Computed values

[PET-OMAD-S (machine-learned potential)] ZnRh5Mg4 (P4/mmm): bulk modulus = 131 GPa
[SevenNet-0 (machine-learned potential)] GaIn3Zn2Mg12 (P-6): bulk modulus = 41 GPa
[PBEsol] WSiGe (P3_212): bulk modulus = 213 GPa
[PBEsol] TiNi3Zn2 (P-3m1): bulk modulus = 176 GPa
[PBEsol] GaZn2Y (P6_3/mmc): bulk modulus = 81 GPa
[MACE-MPA-0 (machine-learned potential)] CoMoAs2 (P63/mmc): bulk modulus = 180 GPa
[MACE-MPA-0 (machine-learned potential)] Al2Ti2Hf (P4/mbm): bulk modulus = 141 GPa
[r2SCAN] CaBa2O3 (Immm): bulk modulus = 81 GPa
[PET-OMat-S (machine-learned potential)] In5SbP2S3 (Pmm2): bulk modulus = 31 GPa
[PET-OMat-S (machine-learned potential)] AlCuFe (P4/nmm): bulk modulus = 127 GPa
[PBEsol] MnPt6Zn5 (Cmmm) (remark: not the ground state): bulk modulus = 202 GPa
[PET-OMat-S (machine-learned potential)] La4Zr3ScBi2Sb2 (C2): bulk modulus = 64 GPa
[PET-OMat-S+D3(BJ) (machine-learned potential)] PtI2Br (C2/c): bulk modulus = 23 GPa
[PBEsol] GaIn2P3 (Cm): bulk modulus = 71 GPa
[r2SCAN] GaAlZr6P (P-6): bulk modulus = 122 GPa
[r2SCAN] AlCo5 (P-62m) (remark: doubtful): bulk modulus = 201 GPa
[r2SCAN] ZnZr4Mg (P4/mmm) (remark: doubtful: it relaxed to a cell whose proportions differ from the given one's by over 8%): bulk modulus = 80 GPa
[EAM (force field)] Cu4AgCo (P4mm): bulk modulus = 117 GPa
[PET-OMat-S (machine-learned potential)] ZnPdAgMg (Pmmm): bulk modulus = 92 GPa
[PBEsol] AlMnSi (I4mm): bulk modulus = 182 GPa
[PET-OMAD-S (machine-learned potential)] Al3PtMg3Ge2 (P-62m): bulk modulus = 82 GPa
[LDA] PbHgMgSiP4 (I-4): bulk modulus = 72 GPa
[PBEsol] AuCsSe2S (C2/c): bulk modulus = 15 GPa
[SevenNet-0 (machine-learned potential)] SnPd2Ca (P6_3/mmc): bulk modulus = 71 GPa
[MACE-MPA-0 (machine-learned potential)] FeCo5Ni2 (I4/mmm): bulk modulus = 185 GPa
[PBEsol] Al2HgTe2Se2 (P1): bulk modulus = 33 GPa
[PET-OMat-S (machine-learned potential)] Nb3CN2 (Immm): bulk modulus = 277 GPa
[MACE-MPA-0 (machine-learned potential)] Al2Ni2Co (R-3m): bulk modulus = 153 GPa
[HISS] CaSr5 (P-62m): bulk modulus = 12 GPa
[HSE06] AgBa2O2F (R-3m): bulk modulus = 48 GPa
[PET-OMat-S (machine-learned potential)] CoCrV2 (P4/mmm): bulk modulus = 202 GPa
[MACE-MPA-0 (machine-learned potential)] HgZn2MgSSe3 (Pm): bulk modulus = 50 GPa